- MgBi2 (P6/mmm, no. 191): DFT-PBE volumetric mass density 8.029 g/cm3, average nearest-neighbor distance 3.278 Å, a 5.651 Å, lattice constant c 3.308 Å, mean distance d_avg of the 14 nearest atoms from the Mg site 3.608 Å